Within r²SCAN, Ca4Rh2Zn3 in C2/m is found to have a cell length a of 15.79 Å, a b-axis lattice constant of 3.988 Å, a c-axis lattice parameter of 7.091 Å, a density of 4.443 g/cm^3, an average distance from each atom to its closest neighbor of 2.698 Å and a β angle of the conventional unit cell of 109.7 °.
Within r²SCAN, Ca3V2O8 in C2/m is found to have a ΔEf of -3.1 eV per atom. Experiment gives Ca3V2O8 (R3c) a formation enthalpy of -3782.5 kJ/mol (298 K).
A sheet of HBiSe2O6 in Cmc21 (1 layer) was studied in rVV10, where its ΔEf equals -1.0 eV per atom.
A Se dopant on a P site (Se_P) in Zr5Pb3P in P6_3/mcm (1/4 substitution) was studied in r²SCAN, where its cell length a equals 8.686 Å, its c-axis lattice parameter equals 6.079 Å, its average distance from the dopant site to its 6 nearest neighbors equals 2.715 Å and its relative change in mean atomic volume equals 0.540 %.
InSiTe3 in P-31m was studied in PBEsol+SOC, where its calculated electronic gap between occupied and empty levels equals 0.117 eV.
Within r²SCAN+D4, neutral H at an interstitial site (H_i) in Ba2AgZn3In4 in P-4m2 (30-atom simulation cell) is found to have a density of states within about 0.4 eV of the Fermi energy of 0.458 states/eV per atom.
In substituting for Au in Ca2PtAu in P4/mmm (1 in 8) was studied in optB88-vdW, where its density of states within about 0.4 eV of the Fermi energy equals 0.436 states/eV per atom.
Within HSE, a neutral Nb vacancy defect (Vac_Nb) (next to 4 As and 2 P) in Ta3Nb5As3P5 in Cm (supercell size: 32 atoms, reference: pure elements) (remark: doubtful: it includes the strain energy of another functional's geometry) is found to have a defect formation energy of 4.5 eV.
SrCa2Ga in P4/mmm was studied in GGA-PBEsol, where its mean atomic volume equals 34 Å^3/atom.
A neutral Cu-on-Nb antisite in Nb2Co3Cu in R-3m (24-atom cell) was studied in HISS, where its density of states within about 0.4 eV of the Fermi energy equals 0.387 states/eV per atom, its spin polarization ratio near the Fermi energy equals 14.29 %, its cell spin magnetic moment equals 27.16 μB and its largest atomic spin magnetic moment equals 2.090 μB.
Within HSE, an Y dopant on a Nb site (Y_Nb) in AlB2-type NbB2 in P6/mmm (1/8 substitution) is found to have a density of states within about 0.4 eV of the Fermi energy of 0.277 states/eV per atom.
Within r²SCAN+D3(BJ)-ATM, the (110) face of Al2PAs in I-42d (film 3.9 angstroms in thickness) is found to have an electron affinity χ of 3.6 eV.